## MgNb2Ru2Se8 (C2/m), without spin polarization
r²SCAN+rVV10 results
density: 6.19 g/cm³
cohesive energy: 4.66 eV/atom

## Zr2SnO6 (P2_1/c)
r²SCAN+rVV10 results
density: 6.24 g/cm³
energy above competing phases: 57 meV/atom
cohesive energy: 6.74 eV/atom

## CaF2 (Fddd)
DFT-r2SCAN results
density: 3.31 g/cm³
cohesive energy: 5.21 eV/atom
expt.: CaF2 (Fm-3m): density 3.18 g/cm³ (natural), cohesive energy 5.35 eV per atom

## SrMo2O7 (P-1)
DFT-r2SCAN results
density: 4.60 g/cm³
energy above competing phases: 22 meV/atom
cohesive energy: 5.76 eV/atom

## Al5BiP4 (Cm)
r²SCAN+rVV10 results
density: 3.62 g/cm³
energy above competing phases: 46 meV/atom
cohesive energy: 4.08 eV/atom
states at Fermi level: 0.10 per eV per atom

## CrNi2Ga2 (Cmmm)
DFT-r2SCAN results
density: 8.33 g/cm³
energy above competing phases: 50 meV/atom
cohesive energy: 3.97 eV/atom
states at Fermi level: 0.38 per eV per atom

## AgGaGe2As4 (I-4)
r²SCAN+rVV10 results
density: 5.56 g/cm³
energy above competing phases: 65 meV/atom
cohesive energy: 3.40 eV/atom
states at Fermi level: 0.01 per eV per atom

## Bi2FeTe5 (P1)
r²SCAN+rVV10 results
density: 6.87 g/cm³
energy above competing phases: 42 meV/atom
cohesive energy: 2.98 eV/atom

## InTi4O4 (C2/m)
DFT-r2SCAN results
density: 5.92 g/cm³
cohesive energy: 6.06 eV/atom
states at Fermi level: 0.188 per eV per atom

## BaZrP2 (Pnma)
DFT-r2SCAN results
density: 4.52 g/cm³
cohesive energy: 4.99 eV/atom

## NaV(PO4)F (Pna2_1)
r²SCAN+U results
density: 3.00 g/cm³
energy above competing phases: 7 meV/atom

## Co2Cu3 (R-3m)
DFT-r2SCAN results
density: 9.19 g/cm³
cohesive energy: 4.17 eV/atom
states at Fermi level: 0.434 per eV per atom

## SrReO3 (Cmc2_1)
DFT-r2SCAN results
density: 8.16 g/cm³
cohesive energy: 5.75 eV/atom

## Zr2B2N (R-3m)
DFT-r2SCAN results
density: 6.58 g/cm³
cohesive energy: 7.11 eV/atom
states at Fermi level: 0.128 per eV per atom

## Sr10Ni5O19 (Immm)
r²SCAN+U results
density: 5.46 g/cm³
energy above competing phases: 25 meV/atom
states at Fermi level: 0.29 per eV per atom

## PtGa2SiS6 (P2_1/c)
r²SCAN+rVV10 results
density: 4.45 g/cm³
energy above competing phases: 20 meV/atom
cohesive energy: 4.26 eV/atom

## BiSbSe3 (R3m)
r²SCAN+rVV10 results
density: 6.69 g/cm³
energy above competing phases: 14 meV/atom
cohesive energy: 3.04 eV/atom

## MoTcP2 (P63/mmc)
DFT-r2SCAN results
density: 7.47 g/cm³
energy above competing phases: 55 meV/atom
cohesive energy: 5.28 eV/atom
states at Fermi level: 0.49 per eV per atom

## Heusler Co2TiSn
DFT-r2SCAN results
density: 8.50 g/cm³
energy above competing phases: -68 meV/atom
cohesive energy: 4.72 eV/atom
states at Fermi level: 0.21 per eV per atom
expt.: density 8.49 g/cm³ (AlCu2Mn type, X-ray density)

## α-FeF3
r²SCAN+U+rVV10 results
density: 3.87 g/cm³
expt.: density 3.52 g/cm³ (D0_12)

## La2PNSe4 (P2_1/c)
DFT-r2SCAN results
density: 5.05 g/cm³
energy above competing phases: 141 meV/atom
cohesive energy: 4.73 eV/atom

## Co2As2O7 (P-31m)
r²SCAN+U results
density: 4.23 g/cm³
energy above competing phases: 35 meV/atom

## Rh2GaB (P-3m1)
DFT-r2SCAN results
density: 9.46 g/cm³
cohesive energy: 5.43 eV/atom
states at Fermi level: 0.412 per eV per atom

## La3Y2Si5 (Cmcm)
DFT-r2SCAN results
density: 5.01 g/cm³
energy above competing phases: 17 meV/atom
cohesive energy: 5.17 eV/atom
states at Fermi level: 0.68 per eV per atom